{"formula": "monoclinic NbRh2Sn2Ta", "sg": "Pm", "case": "119Sn Mössbauer parameters", "xc": "DFT-r2SCAN", "average Mössbauer isomer shift (IS) referenced to CaSnO3 or SnO2 [mm/s]": 1.43}
{"formula": "orthorhombic Co3Rh", "sg": "Pmm2", "xc": "DFT-r2SCAN", "formation energy from the elements [eV atom⁻¹]": 0.03}